Relaxed structures from a DFT study of ClF3 adsorbed on fluorinated bixbyite In2O3(111), with 3.4 bridging F per nm²

They can include metastable forms and reference structures, such as a clean host or a free molecule. Learned potentials proposed many of the starting structures, and made any amorphous part.

A slab (ClF15In48O66), relaxed in r2SCAN+rVV10 with the first 43 atoms held:
130
Lattice="14.3236 0 0 -7.1618 12.4046 0 0 0 30" pbc="T T F"
F 4.151 0.143 5.001
F 12.12 3.526 5
F 5.206 8.733 5
F -0.077 6.39 5.285
F 1.662 9.144 5.285
F -1.592 9.274 5.285
O 3.451 6.006 5.653
O -3.689 6.41 5.653
O 0.231 12.391 5.653
O 8.844 3.03 5.839
O 5.36 3.228 5.839
O 7.274 6.145 5.839
O 10.521 0.148 5.889
O 2.026 3.216 5.889
O 8.93 9.039 5.889
In -1.907 5.341 6.19
In 3.485 8.084 6.189
In -1.586 11.382 6.19
In 3.672 1.929 6.34
In 7.034 1.99 6.258
In 10.812 2.217 6.339
In 9.079 5.097 6.258
In 5.365 5.315 6.258
In 6.994 8.256 6.339
In -0.003 8.269 6.433
In 1.715 5.209 6.535
In -3.512 8.311 6.535
In 1.789 11.287 6.535
In 0.351 2.24 6.654
In -5.401 10.977 6.654
In 5.042 11.591 6.654
O 1.878 0.639 6.799
O 12.827 1.309 6.797
O 6.772 10.455 6.797
O -0.246 4.362 7.107
O 3.502 10.012 7.106
O -3.265 10.432 7.107
O 5.278 0.785 7.202
O 11.001 4.179 7.202
O 5.2 7.438 7.201
O -1.668 7.31 7.318
O 1.661 7.307 7.317
O -0.001 10.191 7.318
O 7.315 2.24 8.329
O 5.458 4.936 8.32
O 8.72 5.202 8.327
O 10.557 1.848 8.538
O 3.479 2.337 8.531
O 7.444 8.222 8.524
O 1.926 4.874 8.71
O -3.908 8.281 8.707
O 1.971 11.649 8.703
O 0.292 2.038 8.842
O -5.561 11.137 8.836
O 5.261 11.65 8.829
In 12.542 1.351 9.141
In 6.878 10.185 9.15
In 2.058 0.872 9.157
In 5.42 1.281 9.209
In 10.489 4.044 9.207
In 5.569 7.065 9.203
In -0.006 4.16 9.329
In -3.58 10.327 9.317
In 3.574 10.338 9.308
In 7.158 4.127 9.369
In 8.887 6.982 9.441
In 8.756 1.2 9.466
In 3.826 4.215 9.452
In 1.796 6.924 9.474
In -2.062 7.387 9.477
In 0.274 10.484 9.473
O -0.304 6.249 9.823
O 1.899 9.036 9.774
O -1.606 9.527 9.796
O -1.929 3.4 9.948
O 5.185 9.042 9.928
O -3.266 12.371 9.934
O 6.876 0.039 10.128
O 10.831 5.919 10.14
O 3.785 6.406 10.105
O 5.598 3.035 10.378
O 8.885 3.322 10.38
O 6.997 6.029 10.371
O 12.654 0.936 11.277
O 1.655 0.98 11.302
O 7.162 10.481 11.294
O 3.315 4.066 11.442
O 8.986 7.523 11.427
O 9.12 0.844 11.467
O -3.887 10.214 11.526
O 3.627 10.66 11.512
O 0.207 3.978 11.582
O 1.563 6.973 11.73
O -1.915 7.596 11.806
O 0.377 10.189 11.826
In 2.12 9.075 11.973
In -1.761 9.67 11.984
In -1.69 2.999 12.08
In -0.3 6.097 12.05
In 5.36 9.4 12.098
In -3.656 12.349 12.101
In 7.161 12.399 12.161
In 7.331 0.001 12.325
In 3.509 6.044 12.309
In 10.573 6.399 12.283
In 10.831 0.169 12.443
In 8.724 9.318 12.443
In 1.895 2.934 12.451
In 8.958 2.962 12.46
In 5.235 3.157 12.457
In 7.251 6.293 12.453
O 3.808 8.127 12.748
O -1.772 11.613 12.746
O -2.132 5.018 12.839
O 8.943 5.071 12.848
O 7.056 2.115 12.871
O 5.457 5.227 12.86
O 3.666 1.837 13.006
O 10.899 2.248 12.985
O 6.916 8.311 13.015
F 0.024 1.887 13.318
F -5.566 11.418 13.327
F 5.497 11.519 13.321
F 2.241 4.727 13.639
F -4.172 8.125 13.632
F 1.951 11.909 13.637
F -0.234 6.506 14.103
Cl -1.811 5.31 14.785
F 11.209 4.339 15.154
F -1.509 5.6 16.444

A slab (ClF15In48O66), relaxed in r2SCAN+rVV10 with the first 43 atoms held:
130
Lattice="14.3236 0 0 -7.1618 12.4046 0 0 0 30" pbc="T T F"
F 4.151 0.143 5.001
F 12.12 3.526 5
F 5.206 8.733 5
F -0.077 6.39 5.285
F 1.662 9.144 5.285
F -1.592 9.274 5.285
O 3.451 6.006 5.653
O -3.689 6.41 5.653
O 0.231 12.391 5.653
O 8.844 3.03 5.839
O 5.36 3.228 5.839
O 7.274 6.145 5.839
O 10.521 0.148 5.889
O 2.026 3.216 5.889
O 8.93 9.039 5.889
In -1.907 5.341 6.19
In 3.485 8.084 6.189
In -1.586 11.382 6.19
In 3.672 1.929 6.34
In 7.034 1.99 6.258
In 10.812 2.217 6.339
In 9.079 5.097 6.258
In 5.365 5.315 6.258
In 6.994 8.256 6.339
In -0.003 8.269 6.433
In 1.715 5.209 6.535
In -3.512 8.311 6.535
In 1.789 11.287 6.535
In 0.351 2.24 6.654
In -5.401 10.977 6.654
In 5.042 11.591 6.654
O 1.878 0.639 6.799
O 12.827 1.309 6.797
O 6.772 10.455 6.797
O -0.246 4.362 7.107
O 3.502 10.012 7.106
O -3.265 10.432 7.107
O 5.278 0.785 7.202
O 11.001 4.179 7.202
O 5.2 7.438 7.201
O -1.668 7.31 7.318
O 1.661 7.307 7.317
O -0.001 10.191 7.318
O 5.45 4.932 8.331
O 8.719 5.164 8.339
O 7.317 2.22 8.352
O 3.486 2.353 8.537
O 7.47 8.198 8.517
O 10.535 1.832 8.568
O 1.921 4.897 8.708
O -3.911 8.276 8.705
O 1.957 11.653 8.717
O 0.294 2.031 8.828
O -5.559 11.139 8.822
O 5.28 11.651 8.81
In 2.058 0.873 9.139
In 12.542 1.345 9.149
In 6.891 10.173 9.133
In 5.41 1.3 9.213
In 10.488 4.023 9.209
In 5.577 7.046 9.202
In -0.004 4.152 9.309
In -3.586 10.33 9.298
In 3.588 10.311 9.269
In 7.155 4.107 9.379
In 3.802 4.241 9.455
In 1.771 6.969 9.498
In 8.904 6.959 9.459
In -2.068 7.386 9.47
In 0.269 10.472 9.475
In 8.753 1.173 9.551
O -0.296 6.26 9.798
O 1.895 9.062 9.832
O -1.616 9.531 9.783
O -1.927 3.391 9.928
O 5.219 9.013 9.891
O -3.268 12.377 9.921
O 6.869 0.053 10.149
O 10.831 5.91 10.12
O 3.751 6.443 10.104
O 5.596 3.042 10.425
O 8.886 3.259 10.417
O 7.013 6.01 10.369
O 1.643 0.983 11.273
O 12.654 0.962 11.29
O 7.189 10.48 11.271
O 3.753 10.713 11.344
O 0.244 3.947 11.508
O 3.277 4.134 11.452
O 9.022 7.453 11.468
O -3.921 10.205 11.475
O 9.031 0.796 11.667
O -1.894 7.61 11.809
O 0.312 10.205 11.824
O 1.472 7.052 11.85
In -0.336 6.05 11.99
In -1.831 9.664 11.97
In -1.695 3.053 12.095
In 2.163 9.291 12.087
In 5.394 9.408 12.055
In -3.716 12.364 12.081
In 7.162 12.402 12.14
In 3.441 6.146 12.3
In 10.648 6.334 12.317
In 0.062 12.309 12.322
In 10.881 0.114 12.45
In 1.864 2.945 12.444
In 7.274 6.298 12.45
In 8.745 9.291 12.428
In 9.018 2.957 12.492
In 5.091 3.316 12.465
O -2.021 5.047 12.743
O 3.806 8.203 12.726
O -1.876 11.603 12.743
O 5.404 5.363 12.812
O 6.97 2.239 12.94
O 8.951 5.036 12.881
O 3.631 1.869 12.977
O 10.914 2.206 13.014
O 6.936 8.319 12.999
F 0.039 1.895 13.31
F -5.538 11.438 13.298
F 5.545 11.497 13.312
F 2.491 11.066 13.507
F 2.139 4.78 13.622
F -4.101 8.163 13.61
F 7.682 0.2 14.414
Cl 6.619 1.818 14.809
F 5.666 3.3 14.868
F 6.27 1.458 16.465

A slab (ClF15In48O66), relaxed in r2SCAN+rVV10 with the first 43 atoms held:
130
Lattice="14.3236 0 0 -7.1618 12.4046 0 0 0 30" pbc="T T F"
F 4.151 0.143 5.001
F 12.12 3.526 5
F 5.206 8.733 5
F -0.077 6.39 5.285
F 1.662 9.144 5.285
F -1.592 9.274 5.285
O 3.451 6.006 5.653
O -3.689 6.41 5.653
O 0.231 12.391 5.653
O 8.844 3.03 5.839
O 5.36 3.228 5.839
O 7.274 6.145 5.839
O 10.521 0.148 5.889
O 2.026 3.216 5.889
O 8.93 9.039 5.889
In -1.907 5.341 6.19
In 3.485 8.084 6.189
In -1.586 11.382 6.19
In 3.672 1.929 6.34
In 7.034 1.99 6.258
In 10.812 2.217 6.339
In 9.079 5.097 6.258
In 5.365 5.315 6.258
In 6.994 8.256 6.339
In -0.003 8.269 6.433
In 1.715 5.209 6.535
In -3.512 8.311 6.535
In 1.789 11.287 6.535
In 0.351 2.24 6.654
In -5.401 10.977 6.654
In 5.042 11.591 6.654
O 1.878 0.639 6.799
O 12.827 1.309 6.797
O 6.772 10.455 6.797
O -0.246 4.362 7.107
O 3.502 10.012 7.106
O -3.265 10.432 7.107
O 5.278 0.785 7.202
O 11.001 4.179 7.202
O 5.2 7.438 7.201
O -1.668 7.31 7.318
O 1.661 7.307 7.317
O -0.001 10.191 7.318
O 7.259 2.277 8.347
O 8.703 5.197 8.324
O 5.407 4.948 8.367
O 10.518 1.837 8.516
O 7.454 8.215 8.52
O 3.48 2.368 8.585
O 1.955 4.878 8.733
O -3.879 8.287 8.7
O 1.958 11.651 8.698
O 0.279 2.008 8.805
O -5.556 11.124 8.825
O 5.262 11.647 8.822
In 2.046 0.866 9.143
In 12.519 1.35 9.131
In 6.884 10.18 9.133
In 5.39 1.322 9.223
In 10.466 4.045 9.2
In 5.564 7.062 9.206
In -0.027 4.138 9.271
In -3.566 10.327 9.302
In 3.573 10.343 9.294
In 7.121 4.146 9.399
In 8.932 6.988 9.417
In 8.727 1.21 9.452
In 1.768 6.932 9.477
In -2.018 7.38 9.498
In 0.264 10.5 9.463
In 3.801 4.228 9.611
O -0.269 6.229 9.837
O 1.897 9.035 9.779
O -1.597 9.522 9.795
O 12.352 3.377 9.889
O 5.186 9.036 9.918
O -3.27 12.368 9.915
O 6.857 0.065 10.105
O 10.855 5.929 10.108
O 3.763 6.426 10.17
O 8.854 3.336 10.381
O 7.041 6.069 10.363
O 5.529 3.077 10.491
O 1.622 0.943 11.259
O 12.621 0.939 11.271
O 7.176 10.475 11.274
O 9.113 0.847 11.447
O 0.229 3.798 11.35
O 9.12 7.533 11.415
O -3.872 10.209 11.505
O 3.638 10.697 11.464
O 3.345 4.191 11.746
O 1.499 7.049 11.831
O 0.372 10.241 11.797
O -1.805 7.604 11.859
In 2.12 9.171 11.967
In -1.751 9.671 11.983
In -1.728 3.03 12.051
In -0.213 5.887 12.09
In 5.393 9.441 12.077
In -3.695 12.32 12.075
In 7.138 12.4 12.132
In 7.322 0.008 12.302
In 3.436 6.215 12.34
In -3.576 6.355 12.298
In 10.829 0.187 12.421
In 7.509 6.399 12.378
In 8.774 9.33 12.443
In 1.802 2.912 12.454
In 8.956 2.949 12.453
In 5.182 3.049 12.623
F 5.616 5.415 12.605
O -1.986 5.008 12.723
O -1.786 11.624 12.728
O 3.816 8.243 12.752
O 7.066 2.089 12.855
O 9.036 5.067 12.853
O 3.533 1.779 12.988
O 10.877 2.249 12.998
O 6.963 8.32 12.992
F -0.004 1.851 13.308
F -5.572 11.4 13.313
F 5.503 11.476 13.297
F 1.153 4.736 13.506
F -4.145 8.125 13.637
F 1.974 11.847 13.596
O 3.43 5.719 14.514
F 5.184 3.715 14.583
Cl 4.724 5.683 15.325
F 4.705 7.199 16.079
